Formula & System & Theory & Remark & Oxygen 1s ionisation energy referred to the adsorbate-free surface's vacuum level after calibration against a single measured line [eV] & ΔBE(O 1s) vs. the substrate peak [eV] & O 1s initial-state shift vs. the substrate line [eV] & Final-state (screening) contribution to the O 1s binding energy shift from the substrate line [eV] \\
\hline
SiO$_2$(101) (α-cristobalite, single SiOH: 4.9 nm⁻²) & O atom (in C2H6GaO; bonded to H and Ga; accepting an H bond from O) of the adsorbed product of the step O-GaEt2* + H2O → O-GaEt(OH)* + C2H6 (earlier: GaEt3 binds at O-H and loses Et as C2H6), coverage 0.61 per nm² & r2SCAN ΔSCF on r2SCAN+rVV10 geometries & its lab check passed, but had no case like this; the product may have lower forms & 537.64 & -0.34 & -0.47 & 0.13 \\